First-principles data

Within optB88-vdW+SOC, orthorhombic Ni4PdPtFe2 in Pmm2 is found to have an electronic density of states near the Fermi level (within about 0.2 eV) of 0.895 states/eV per atom, a largest atomic spin magnetic moment of 2.966 μ_B and a max. abs. orbital moment on a single atom of 0.084 μ_B.
tetragonal Al5PAs2Sb2 in I-4m2 was studied in r²SCAN, where its bulk elastic modulus equals 69 GPa.
rhombohedral InGe3O6H3 in R3m was studied in MACE-MPA-0 (machine-learned potential) (remark: doubtful: it relaxed to a cell whose proportions differ from the given one's by over 8%), where its average volume per atom equals 16 A^3/atom.
AlAsSiS in P3m1 (+0.5% biaxial strain in the (0001) plane) was studied in rMGGAC, where its calculated energy gap equals 1.8 eV.
orthorhombic silver antimony telluride (AgSbTe2) in Cmmm was studied in sX-LDA, where its electronic density of states near the Fermi level (within about 0.2 eV) equals 0.287 states/eV per atom and its average band velocity magnitude at E_F equals 8.215 10⁵ m/s.
rhombohedral Ga3AlTe6 in R-3 was studied in MACE-MPA-0 (machine-learned potential), where its average volume per atom equals 27 A^3/atom.
Within r²SCAN, monoclinic Fe2La2SiGe3 in Cm is found to have a density of 6.982 g/cm³, a mean nearest-neighbor separation of 2.502 angstrom, a lattice parameter a of 8.869 angstrom, a unit-cell edge length b of 8.480 angstrom, a c-axis length of 8.379 angstrom and an angle β between the conventional lattice vectors a and c of 106.4 deg.
KBiZr2O6 in R3 was studied in HSE06, where its calculated lowest direct bandgap equals 4.980 eV, its Hill shear modulus equals 66.12 GPa, its Young's modulus E in the Hill approximation equals 159.9 GPa, its c11 equals 202.9 GPa, its c12 equals 64.40 GPa and its c13 equals 36.82 GPa.
Within SevenNet-l3i5 (machine-learned potential), Sc5As4Se in Immm is found to have a lowest Γ-point phonon frequency excluding acoustic modes (imaginary reported as negative) of 79.76 cm^-1.
Within PBEsol, an atomically thin sheet of NpSeO5 is found to have an E_vac − E_CBM of 5.6 eV.
Within PBEsol, KCdInCl6 in P312 is found to have an E_form of -1.4 eV atom⁻¹.
Within MACE-MPA-0 (machine-learned potential), Cu3NO3Se in R3c is found to have a c11 of 51.00 GPa, a c12 of 39.19 GPa, a c13 of 38.79 GPa, a c33 of 88.59 GPa and a c44 of -13.43 GPa.